Calculated properties

compound	space group	system	theory	remark	result
calcium tantalum germanide CaTaGe	P4/nmm, tetragonal	(101) face, 7.2 Å film	PET-OMat-S (machine-learned potential)	-	surface energy 1.4 J/m²
Cs3Rb2I5	-	(100) film, about 8 Å thick ({211} on the underlying cubic axes), with Na for the outermost Cs	r2SCAN meta-GGA	-	calculated bandgap energy 4.4 eV
Ti4Al5	I4/mmm	(110) surface, 18.3 Å film	HSE06 hybrid DFT	doubtful: it includes the strain energy of another functional's geometry	surface energy 2.0 J/m²
TaPd2Cu	I4/mmm	neutral Cu-on-Pd antisite, 32-atom cell	DFT (PBEsol)	-	density of states N(E) averaged over approximately EF ± 0.4 eV 0.571 states/eV per atom
calcium platinum gallium silicide Ca2Pt4GaSi3	C222, orthorhombic	Al(Si) (5-fold site), 1 in 9	DFT (PBEsol)	-	energy of substitution 0.1 eV
Cd2HgSTe2	I-4m2, tetragonal	-	Stillinger-Weber (force field)	-	volume 31 Å³/atom
Pd-Au-Zn compound Pd2AuZn	Fm-3m, cubic	(110) face, 6.6 Å film	HSE06 hybrid DFT	-	vacuum work function 4.9 eV
Ba-Pt-Ag compound Ba4PtAg2	C2/m, monoclinic	-	r2SCAN meta-GGA	-	volume 40 Å³/atom
FeNi6Ge	P4/mmm	neutral Ni-on-Ge antisite, 32-atom cell, from the pure elements	MACE-MPA-0 (machine-learned potential)	-	defect formation energy 1.2 eV
V-Rh-Pd compound V5Rh4Pd	P4/mmm, tetragonal	Ti(V) (site 1 of 3), 20% Ti	optB88-vdW	-	density of states N(E) averaged over approximately EF ± 0.4 eV 1.118 states/eV per atom
scandium copper selenide ScCuSe2	P3m1, trigonal	-	vdW-DF2	-	volume 23 Å³/atom
aluminum tin iodide Al2SnI6	R3, rhombohedral	-	HSE06+D3	-	a 7.456 Å; lattice parameter c 24.28 Å; crystal density 3.980 g/cm^3; mean distance to the closest neighbouring atom 2.644 Å; avg. NN distance (I) 2.598 Å
magnesium manganese chloride MgMn2Cl6	C2/m, monoclinic	V(Mg) (q = 0), 36-atom cell, from the pure elements	BEEF-vdW	not the ground state; doubtful: it includes the strain energy of another functional's geometry	defect formation energy 5.1 eV
gold gallium telluride AuGaTe2	Ibam, orthorhombic	two-dimensional crystal, 1 layer	HSE06+D3(BJ)	doubtful: it includes the strain energy of another functional's geometry	formation energy per atom 0.0 eV per atom
Ta-Co-Al compound Ta2CoAl3	R-3m, rhombohedral	Al(Ta) (q = 0), 24-atom cell, from the pure elements	DFT (PBEsol)	-	defect formation energy 0.9 eV
Sc-Mo compound Sc3Mo4	I4/mmm, tetragonal	(100) face, 4.8 Å film	DFT (PBEsol)	-	calculated bandgap energy 0.0 eV
Ir-Pt compound Ir3Pt	P4/mmm, tetragonal	-	LAK	-	density of states N(E) averaged over approximately EF ± 0.4 eV 1.002 states/eV per atom
indium gallium aluminum arsenide In4Ga3AlAs8	Pm, monoclinic	V(In) (q = 0) (site 1 of 4), 32-atom cell, from the pure elements	DFT-LDA	doubtful: it includes the strain energy of another functional's geometry	defect formation energy 3.4 eV
Zr3NiCu2Al3	P-62m	(10-10) surface, 16.9 Å film	HSE06 hybrid DFT	-	density of states N(E) averaged over approximately EF ± 0.2 eV 0.346 states/eV per atom
Ca-Ir-Al compound Ca2Ir2Al3	C2/m, monoclinic	(100) face, 9.4 Å film	r2SCAN meta-GGA	-	vacuum work function 3.4 eV
sodium bismuth titanate	P4mm, tetragonal	Sn(Bi), 1 in 4	HLE17	-	calculated energy separation between the highest filled and lowest empty states 0.961 eV
Rb2NiSb2	Cmcm	(100) surface, 7.3 Å film	r2SCAN meta-GGA	-	calculated Eg^dir 0.700 eV
MnP-type platinum monogermanide	-	(110) face, 6.2 Å film	DFT (PBEsol)	-	surface energy 1.4 J/m²
SrRhAs	P213	(001) surface, 13.0 Å film	mBEEF	doubtful: it includes the strain energy of another functional's geometry	surface energy 1.0 J/m²
Co-Pd-Ni compound Co5PdNi6	Cmmm, orthorhombic	(010) face, 5.2 Å film	r2SCAN meta-GGA	-	vacuum work function 4.7 eV
Sc5SnBi4	I4/m	-	PET-MAD-S 1.6 (machine-learned potential)	-	Hill-averaged shear modulus GH 17.74 GPa; E_VRH 48.42 GPa; single-crystal elastic constant C11 113.0 GPa; single-crystal elastic constant C12 42.83 GPa; single-crystal elastic constant C13 23.02 GPa; single-crystal elastic constant C33 132.9 GPa
vanadyl molybdate	P4/n, tetragonal	Nb(Mo), 1 in 4	r2SCAN meta-GGA	doubtful	energy of substitution -1.9 eV
magnesium iron fluoride MgFeF4	C2/c, monoclinic	-	r2SCAN meta-GGA	-	highest spin magnetic moment among all atomic sites 3.567 μ_B
Nb-V-Pt compound NbV4Pt5	P4/mmm, tetragonal	-	r2SCAN meta-GGA	-	density of states N(E) averaged over approximately EF ± 0.2 eV 0.624 states/eV per atom
Ni8In3AuZn4	Immm	-	PET-OMat-S (machine-learned potential)	-	Debye temperature (elastic) 294.6 K
InScO3	R3m	(11-20) surface, 6.8 Å film	DFT (PBEsol)	-	EA 3.8 eV
Cr2WMoN4	P-6m2	(11-20) surface, 4.2 Å film	DFT (PBEsol)	-	density of states N(E) averaged over approximately EF ± 0.2 eV 0.741 states/eV per atom